* VTaTe5Se3 in P1, triclinic: DFT-PBEsol (remark: doubtful: it includes the strain energy of another functional's geometry) mixing energy relative to TaVTe8 and TaVSe8 in the P422 structure -3.595 meV per atom